Calculated properties

crystal  space group  case  functional  remark  result
CaCu5-type LaCo5  P6/mmm  (0001) surface, ending in LaCo2 over 3 Co  r2SCAN  -  WF 3.1 eV
half-Heusler TaPtGa  -  point defect Sn_Ga  r²SCAN with HSE06 band edges  further charges may be stable  (+/0) CTL above the VBM 1.62 eV; (+/0) CTL below the CBM 0.01 eV
CeSi₂P₆  Cmc2₁  -  r2SCAN  -  net magnetic moment μ 0.1 μB per atom
KBaYSi₂O₇  P2₁/c  point defect v_O, on the 4e position, fractional coordinates 0.18, 0.7, 0.76  DD-RSH-CAM  further charges may be stable  (2+/0) CTL above the VBM 4.40 eV; (2+/0) CTL below the CBM 4.24 eV